DFT results

Compound	Space group	Method	Polycrystalline shear wave velocity [km s⁻¹]	Debye temperature Θ_D from the average sound velocity [K]
CaLuLiS3	C2/m	DFT-PBEsol	2.986	364.5